Relaxed structures from a DFT study of As on Al's site at the As core of the 30° Shockley partial in AlAs (F-43m)

They can include metastable forms and reference structures, such as a clean host or a free molecule. Learned potentials proposed many of the starting structures, and made any amorphous part.

The defect in the dipole's cell (Al287As289, charge -2), relaxed in r2SCAN:
576
Lattice="21.4726 -19.6914 0.9582 20.3661 19.6914 -0.876 0 0 16.0645" pbc="T T T"
Al 14.84 10.2 -0.278
Al 28.774 10.25 -0.281
As 17.201 6.11 -0.243
As 24.187 6.132 -0.181
Al 19.525 6.932 -0.194
Al 26.498 6.952 -0.223
As 19.509 9.393 -0.194
As 26.469 9.407 -0.214
Al 21.831 10.216 -0.175
As 14.874 12.669 -0.239
As 21.836 12.675 -0.126
Al 17.207 13.493 -0.149
Al 24.153 13.501 -0.14
As 17.269 15.955 -0.05
As 24.174 15.956 -0.046
Al 19.602 16.795 -0.01
Al 26.912 -2.862 0.202
Al 13.019 -2.872 0.271
As 31.696 -3.604 0.357
Al 10.751 -6.276 0.535
Al 31.675 -6.093 0.451
As 8.408 -7.006 0.645
As 10.792 -3.877 0.597
Al 6.114 -2.892 0.79
Al 34.05 -2.827 0.826
As 6.083 -0.434 1.017
Al 3.865 0.441 1.038
As 41.245 -0.431 1.11
As 34.213 -0.382 1.236
Al 38.957 0.404 1.154
As 4.21 2.889 1.215
Al 6.585 3.669 1.265
As 6.646 6.137 1.346
As 11.413 2.757 1.543
Al 34.541 3.753 1.493
As 34.583 6.202 1.541
Al 9.01 6.883 1.459
As 32.233 3.025 1.643
Al 11.346 10.242 1.567
Al 13.731 3.631 1.693
As 13.694 6.103 1.652
Al 29.955 7.02 1.676
As 16.019 9.393 1.743
As 29.941 9.463 1.709
Al 11.755 0.308 1.823
As 18.451 2.85 1.838
Al 27.722 3.688 1.826
As 20.704 6.126 1.822
As 27.663 6.149 1.779
Al 16.023 6.927 1.751
Al 23.021 6.945 1.827
As 22.994 9.402 1.829
Al 18.347 10.215 1.812
Al 25.31 10.221 1.803
As 30.086 -0.428 1.911
As 25.42 2.861 1.88
Al 20.765 3.668 1.87
As 18.367 12.677 1.861
As 25.303 12.673 1.851
Al 20.692 13.503 1.893
As 9.514 -0.642 1.998
As 16.308 -0.432 2.005
As 23.262 -0.421 2.011
Al 18.598 0.394 1.991
Al 25.564 0.404 1.986
As 20.741 15.963 1.99
Al 23.063 16.805 1.987
As 18.741 -16.823 2.221
Al 21.055 -15.988 2.182
Al 21.145 -6.151 2.236
As 21.091 -3.695 2.159
As 28.104 -3.69 2.248
Al 16.44 -2.881 2.187
Al 23.403 -2.875 2.16
As 21.136 -13.528 2.251
Al 16.527 -12.693 2.321
Al 23.459 -12.705 2.25
As 16.536 -10.241 2.348
As 23.49 -10.244 2.271
Al 18.848 -9.424 2.288
Al 25.818 -9.427 2.303
As 18.832 -6.97 2.266
As 25.815 -6.967 2.273
Al 28.145 -6.15 2.336
As 14.155 -3.724 2.286
Al 30.426 -2.832 2.292
Al 32.215 0.671 2.305
As 30.499 -10.312 2.412
Al 14.191 -6.168 2.356
Al 11.899 -9.439 2.504
As 32.842 -6.963 2.489
Al 9.575 -3.022 2.541
As 11.889 -7 2.558
Al 7.247 -6.2 2.669
Al 35.185 -6.173 2.717
As 7.253 -3.763 2.75
As 35.241 -3.709 2.816
Al 37.595 -2.896 2.926
Al 7.458 0.398 2.894
As 2.798 -0.423 3.052
As 37.809 -0.44 3.144
Al 0.521 0.416 3.076
Al 35.511 0.368 3.233
As 7.793 2.834 3.267
As 35.656 2.852 3.46
Al 10.189 3.572 3.493
As 10.175 6.066 3.509
Al 12.505 6.922 3.635
Al 33.429 7.017 3.57
As 12.514 9.405 3.602
As 14.945 2.843 3.749
Al 31.142 3.834 3.684
As 31.101 6.267 3.682
Al 14.849 10.221 3.74
Al 28.786 10.268 3.735
As 28.888 2.865 3.824
Al 17.267 3.663 3.828
As 17.213 6.126 3.775
As 24.193 6.139 3.834
Al 19.536 6.943 3.824
Al 26.504 6.969 3.791
As 19.521 9.405 3.822
As 26.478 9.425 3.802
Al 21.843 10.228 3.843
As 14.874 12.69 3.781
As 12.822 -0.453 3.944
As 21.946 2.857 3.89
Al 24.252 3.68 3.88
As 21.858 12.689 3.89
Al 17.209 13.503 3.872
Al 24.178 13.519 3.877
As 19.792 -0.422 4.004
As 26.696 -0.42 4.026
Al 15.117 0.387 3.984
Al 22.088 0.401 4.002
Al 28.997 0.385 3.955
As 17.266 15.964 3.977
As 24.23 15.979 3.965
Al 19.6 16.799 4.012
As 22.201 -16.811 4.182
Al 17.591 -15.999 4.245
Al 24.535 -15.981 4.185
As 17.616 -3.701 4.196
As 24.584 -3.695 4.189
Al 19.916 -2.876 4.154
Al 26.904 -2.868 4.224
As 17.666 -13.535 4.313
As 24.62 -13.519 4.257
Al 19.981 -12.71 4.268
Al 26.958 -12.707 4.301
As 20.005 -10.249 4.291
As 26.995 -10.24 4.318
Al 22.324 -9.428 4.277
As 22.315 -6.97 4.251
Al 17.666 -6.153 4.274
Al 24.636 -6.152 4.268
Al 12.977 -2.888 4.276
Al 15.377 -9.426 4.367
Al 29.336 -9.436 4.396
As 15.36 -6.98 4.352
As 29.35 -6.954 4.363
As 31.709 -3.595 4.368
As 13.064 -10.23 4.492
Al 31.68 -6.087 4.463
Al 10.713 -6.125 4.562
As 10.676 -3.659 4.624
As 8.412 -6.976 4.664
Al 6.19 -2.88 4.8
Al 34.086 -2.858 4.829
Al 32.28 0.671 4.894
As 6.38 -0.417 4.952
Al 4.069 0.417 5.011
As 41.21 -0.428 5.149
Al 38.916 0.405 5.196
As 4.243 2.882 5.216
As 34.412 -0.449 5.273
Al 6.597 3.688 5.26
As 6.652 6.156 5.348
Al 34.562 3.759 5.491
Al 8.998 6.947 5.478
As 11.407 2.816 5.565
As 34.591 6.207 5.552
Al 11.35 10.259 5.586
As 32.274 3.001 5.663
Al 13.737 3.654 5.719
As 13.701 6.124 5.672
Al 29.951 7.038 5.707
As 29.94 9.482 5.734
Al 27.715 3.697 5.815
As 20.713 6.135 5.84
As 27.662 6.159 5.793
Al 16.032 6.94 5.768
Al 23.03 6.956 5.843
As 16.027 9.405 5.758
As 23.007 9.416 5.847
Al 18.356 10.223 5.828
Al 25.324 10.244 5.822
Al 11.684 0.371 5.933
As 18.462 2.857 5.858
As 25.415 2.864 5.892
Al 20.776 3.675 5.889
As 18.38 12.684 5.874
As 25.329 12.702 5.873
Al 20.706 13.512 5.907
As 16.329 -0.425 6
As 23.243 -0.423 6.03
As 30.275 -0.364 5.955
Al 18.62 0.4 5.991
Al 25.536 0.405 6.013
As 20.768 15.972 5.998
Al 23.097 16.814 5.994
As 18.735 -16.822 6.239
Al 21.054 -15.989 6.199
As 21.089 -3.696 6.174
Al 16.439 -2.879 6.19
Al 23.4 -2.876 6.177
As 21.137 -13.528 6.268
Al 16.533 -12.689 6.336
Al 23.461 -12.701 6.267
As 23.495 -10.24 6.287
Al 18.85 -9.424 6.304
Al 25.823 -9.421 6.318
As 18.832 -6.97 6.281
As 25.825 -6.958 6.289
Al 21.144 -6.151 6.252
As 14.148 -3.718 6.282
As 28.129 -3.67 6.261
Al 30.455 -2.797 6.305
As 30.495 -10.267 6.429
As 16.538 -10.238 6.365
Al 14.193 -6.162 6.362
Al 28.157 -6.137 6.35
Al 11.892 -9.404 6.506
As 11.876 -6.952 6.546
As 32.842 -6.949 6.508
Al 7.276 -6.15 6.696
Al 35.185 -6.166 6.744
Al 9.609 -2.834 6.738
As 7.305 -3.699 6.793
As 35.23 -3.703 6.858
Al 37.582 -2.886 6.951
As 2.894 -0.412 7.009
Al 7.495 0.45 7.013
As 9.726 -0.419 7.15
Al 0.591 0.413 7.054
As 37.757 -0.426 7.197
Al 35.46 0.432 7.316
As 7.761 2.899 7.282
As 35.656 2.891 7.485
Al 10.149 3.652 7.488
As 10.162 6.126 7.512
Al 33.425 7.018 7.577
As 12.518 9.414 7.62
Al 31.119 3.771 7.674
As 31.111 6.222 7.686
Al 12.504 6.934 7.654
As 14.96 2.848 7.762
As 28.853 2.889 7.829
Al 17.276 3.675 7.847
As 17.217 6.134 7.792
Al 19.541 6.95 7.842
Al 26.505 6.969 7.81
As 19.524 9.41 7.839
As 26.48 9.428 7.821
Al 14.853 10.221 7.757
Al 28.783 10.283 7.755
As 14.884 12.687 7.795
As 12.977 -0.464 7.898
Al 29.03 0.438 7.907
As 21.952 2.859 7.91
Al 24.26 3.684 7.898
As 24.194 6.143 7.853
Al 21.846 10.234 7.859
As 21.861 12.694 7.908
Al 17.217 13.504 7.883
Al 24.182 13.526 7.896
As 19.789 -0.421 8.021
As 26.731 -0.411 8.014
Al 15.216 0.403 8.016
Al 22.085 0.402 8.023
As 17.282 15.964 7.981
As 24.229 15.985 7.989
Al 19.618 16.801 8.018
As 22.218 -16.813 8.189
Al 24.551 -15.987 8.189
As 17.611 -3.7 8.203
As 24.592 -3.69 8.202
Al 19.913 -2.875 8.167
Al 26.914 -2.863 8.233
Al 17.6 -15.991 8.266
As 17.67 -13.529 8.33
As 24.626 -13.524 8.267
Al 19.985 -12.707 8.285
Al 26.962 -12.707 8.313
As 20.01 -10.247 8.307
As 26.995 -10.24 8.334
Al 22.329 -9.425 8.293
As 22.319 -6.967 8.266
Al 17.662 -6.153 8.286
Al 24.641 -6.149 8.283
Al 13.009 -2.891 8.303
Al 15.371 -9.424 8.381
Al 29.332 -9.425 8.422
As 15.353 -6.975 8.365
As 29.346 -6.948 8.385
As 31.696 -3.6 8.39
As 13.052 -10.219 8.496
Al 31.676 -6.086 8.484
Al 10.74 -6.156 8.601
As 8.421 -6.963 8.686
As 10.733 -3.717 8.699
Al 6.182 -2.856 8.829
Al 34.05 -2.824 8.859
As 6.322 -0.394 9.006
As 41.268 -0.427 9.13
Al 4.03 0.425 9.054
Al 38.973 0.406 9.182
As 4.226 2.888 9.241
As 34.208 -0.38 9.269
Al 11.143 0.301 9.303
Al 6.574 3.705 9.285
As 6.645 6.168 9.374
As 11.338 2.784 9.491
Al 34.541 3.753 9.52
Al 8.995 6.945 9.508
As 34.584 6.202 9.563
Al 11.35 10.257 9.607
As 32.233 3.025 9.673
Al 13.697 3.591 9.719
As 13.68 6.079 9.683
Al 29.957 7.029 9.707
As 29.944 9.475 9.74
As 27.666 6.155 9.81
Al 16.013 6.918 9.784
As 16.016 9.388 9.776
Al 18.346 10.214 9.844
Al 25.323 10.246 9.839
As 30.083 -0.428 9.944
As 18.465 2.856 9.874
As 25.423 2.863 9.912
Al 20.777 3.677 9.905
Al 27.724 3.693 9.858
As 20.713 6.136 9.857
Al 23.029 6.958 9.861
As 23.007 9.417 9.864
As 18.371 12.678 9.892
As 25.33 12.703 9.891
Al 20.697 13.507 9.923
As 16.362 -0.431 10.043
As 23.263 -0.42 10.042
Al 18.639 0.4 10.021
Al 25.566 0.405 10.017
As 20.754 15.968 10.018
Al 23.08 16.811 10.014
Al 21.067 -15.991 10.211
As 21.092 -3.693 10.186
Al 16.454 -2.884 10.21
Al 23.404 -2.874 10.19
As 18.751 -16.821 10.251
As 21.141 -13.529 10.282
Al 23.466 -12.707 10.28
As 23.493 -10.246 10.303
Al 18.849 -9.423 10.317
Al 25.821 -9.429 10.336
As 18.833 -6.969 10.292
As 25.816 -6.968 10.307
Al 21.146 -6.149 10.266
As 14.163 -3.714 10.318
As 28.104 -3.69 10.283
Al 30.425 -2.832 10.326
Al 32.212 0.672 10.337
Al 16.528 -12.691 10.351
As 16.537 -10.239 10.375
Al 14.199 -6.159 10.386
Al 28.146 -6.15 10.374
As 30.494 -10.268 10.454
Al 11.897 -9.412 10.53
As 32.845 -6.951 10.525
As 11.888 -6.964 10.589
Al 7.276 -6.147 10.716
Al 35.189 -6.167 10.751
As 7.308 -3.696 10.81
As 35.244 -3.705 10.848
Al 9.624 -2.855 10.778
Al 37.598 -2.893 10.954
As 2.857 -0.415 11.043
As 9.725 -0.411 11.149
Al 0.562 0.413 11.083
Al 7.458 0.429 11.069
As 37.811 -0.437 11.165
Al 35.512 0.37 11.26
As 7.726 2.878 11.304
As 35.657 2.853 11.488
Al 10.117 3.576 11.457
As 10.162 6.067 11.53
As 12.93 -0.5 11.621
Al 33.431 7.01 11.591
As 12.511 9.391 11.636
Al 31.141 3.833 11.714
As 31.102 6.266 11.71
Al 12.496 6.903 11.666
As 14.944 2.809 11.763
As 17.204 6.115 11.806
Al 26.505 6.971 11.823
As 26.481 9.427 11.835
Al 14.843 10.212 11.772
Al 28.789 10.272 11.768
As 14.871 12.683 11.812
As 21.949 2.858 11.925
As 28.887 2.864 11.855
Al 17.259 3.654 11.857
Al 24.255 3.681 11.912
As 24.195 6.14 11.867
Al 19.528 6.938 11.856
As 19.514 9.398 11.854
Al 21.837 10.224 11.875
As 21.849 12.683 11.923
Al 17.205 13.499 11.901
Al 24.169 13.514 11.912
As 19.803 -0.422 12.045
Al 15.152 0.356 12.029
Al 22.095 0.401 12.038
Al 28.995 0.385 11.987
As 17.262 15.961 12.005
As 24.209 15.972 12.004
Al 19.595 16.798 12.035
As 26.694 -0.421 12.059
As 22.21 -16.813 12.212
Al 24.542 -15.985 12.216
As 17.624 -3.703 12.223
As 24.583 -3.696 12.222
Al 19.921 -2.876 12.185
Al 17.594 -15.999 12.273
As 17.667 -13.535 12.343
As 24.623 -13.522 12.289
Al 19.982 -12.709 12.298
Al 26.96 -12.708 12.341
As 20.005 -10.248 12.322
Al 22.324 -9.428 12.308
As 22.313 -6.969 12.283
Al 17.67 -6.154 12.302
Al 24.636 -6.153 12.302
Al 13.014 -2.851 12.34
Al 26.903 -2.869 12.258
As 26.995 -10.24 12.357
Al 15.38 -9.426 12.395
Al 29.335 -9.433 12.45
As 15.366 -6.98 12.38
As 29.349 -6.952 12.406
As 31.71 -3.594 12.402
As 13.07 -10.24 12.502
Al 31.68 -6.086 12.5
Al 10.734 -6.136 12.63
As 8.422 -6.972 12.702
As 10.725 -3.684 12.765
Al 6.163 -2.883 12.847
Al 34.087 -2.856 12.862
Al 32.28 0.67 12.926
As 6.289 -0.426 13.043
As 41.213 -0.428 13.148
Al 4.01 0.42 13.076
Al 38.918 0.405 13.212
As 34.414 -0.447 13.302
As 11.274 0.152 13.312
As 4.221 2.882 13.263
Al 6.574 3.685 13.325
As 6.645 6.149 13.397
As 11.35 2.702 13.473
Al 34.563 3.757 13.52
Al 9.005 6.896 13.534
As 34.59 6.205 13.58
Al 11.345 10.243 13.621
As 32.275 3.001 13.693
Al 13.722 3.552 13.736
As 13.666 6.046 13.698
Al 29.95 7.027 13.737
Al 27.714 3.691 13.847
As 27.659 6.151 13.823
Al 16.001 6.899 13.799
As 16.007 9.372 13.789
As 29.941 9.466 13.761
As 18.455 2.849 13.887
As 25.413 2.861 13.925
Al 20.768 3.668 13.92
As 20.705 6.126 13.87
Al 23.022 6.945 13.874
As 22.995 9.402 13.878
Al 18.337 10.202 13.859
Al 25.311 10.224 13.854
As 18.362 12.666 13.905
As 25.305 12.676 13.906
Al 20.687 13.498 13.937
As 30.275 -0.365 13.987
Al 18.62 0.394 14.033
Al 25.534 0.403 14.047
As 20.737 15.959 14.029
Al 23.057 16.803 14.026
As 16.34 -0.437 14.051
As 23.241 -0.425 14.069
Al 21.053 -15.989 14.229
As 21.088 -3.696 14.209
Al 16.453 -2.887 14.225
Al 23.398 -2.878 14.21
As 18.734 -16.822 14.269
As 21.135 -13.528 14.298
Al 23.46 -12.702 14.297
As 23.492 -10.24 14.319
Al 18.849 -9.423 14.336
As 18.831 -6.969 14.315
As 25.823 -6.96 14.323
Al 21.143 -6.151 14.285
As 14.173 -3.73 14.329
As 28.127 -3.67 14.296
Al 30.455 -2.797 14.338
Al 16.532 -12.689 14.366
As 16.537 -10.238 14.395
Al 25.822 -9.424 14.355
Al 14.205 -6.169 14.397
Al 28.155 -6.136 14.389
As 30.498 -10.304 14.473
Al 11.906 -9.457 14.528
As 32.839 -6.962 14.541
As 11.911 -7.025 14.565
Al 7.25 -6.188 14.728
Al 35.181 -6.173 14.776
As 7.251 -3.751 14.833
As 35.228 -3.708 14.889
Al 9.542 -2.887 14.85
Al 37.58 -2.888 14.981
As 2.807 -0.422 15.041
Al 0.531 0.415 15.082
As 37.761 -0.427 15.22
Al 7.335 0.347 15.155
Al 35.463 0.432 15.345
As 7.721 2.807 15.327
As 35.654 2.892 15.517
Al 10.142 3.429 15.53
As 10.172 5.97 15.542
As 9.543 -0.516 15.565
Al 33.429 7.003 15.612
As 12.506 9.375 15.648
Al 31.119 3.767 15.706
As 31.11 6.216 15.718
Al 12.485 6.884 15.68
As 14.935 2.796 15.795
As 12.844 -0.49 15.873
Al 29.03 0.437 15.94
As 21.945 2.854 15.941
As 28.853 2.887 15.862
Al 17.248 3.646 15.871
Al 24.254 3.676 15.93
As 26.731 -0.411 16.047
Al 15.103 0.322 16.026
As 19.779 -0.424 16.067
Al 22.076 0.397 16.062
As 22.201 -16.813 16.226
Al 24.533 -15.981 16.231
As 17.612 -3.7 16.248
As 24.59 -3.69 16.236
Al 19.911 -2.878 16.206
Al 17.598 -15.991 16.297
As 24.618 -13.519 16.303
Al 19.982 -12.706 16.316
As 20.006 -10.246 16.339
Al 22.325 -9.426 16.325
As 22.317 -6.967 16.299
Al 17.663 -6.153 16.324
Al 24.638 -6.148 16.316
As 17.667 -13.529 16.362
Al 26.958 -12.715 16.357
As 26.994 -10.246 16.372
Al 15.372 -9.429 16.416
As 15.357 -6.981 16.405
As 29.346 -6.961 16.418
As 13.058 -10.24 16.533
Al 29.335 -9.443 16.457
